Computed values

LAK on r2SCAN geometries predicts that an O atom (of a hydroxyl; neighbours In at 2.20 Å (which has 4 O), In at 2.25 Å (5 O), In at 2.34 Å (6 O); H at 0.972 Å; 0.97 Å from the defect) at interstitial H (charge +1; as a hydroxyl; nearest metals In at 2.5 Å, In at 2.6 Å, In at 2.7 Å, Zn at 2.9 Å and Ga at 3.2 Å) in amorphous InGaZnO4 of low density (4.75 g/cm³) (remark: such values missed their lab check; a learned potential made the glass) has a quadrupole coupling C_Q of ¹⁷O of -6.61 MHz and a field-gradient asymmetry η of 0.44.